Calculated properties

| formula | space group | theory | result |
|---|---|---|---|
| MgMoO4 | C2/c | TASK | hole mass (harmonic mean over directions) 2.693 m_e |
| Cd5Sn3Se8 | R-3m | r²SCAN | volume 24.6 Å³/atom |
| Mo2Co5NiAl4 | I4/mmm | r²SCAN | bulk modulus 220 GPa |
| Sn4PbSeTe4 | Cm | GGA-PBEsol | volume 30.5 Å³/atom |